When interstitial C solute at an asymmetric Σ23 40.5° grain boundary in bcc Mo with (5 -14 3)/(-5 -13 6) boundary planes (stability rank 3 (of 82 sites, from the most stable down) by ML interatomic potential, 0.66 solute atoms per nm² of area) is calculated with r²SCAN, the closest C-Mo approach is 2.06 Å, the Bader charge of the C solute is -1.53 e and the Voronoi cell volume of the C solute is 9.7 Å^3.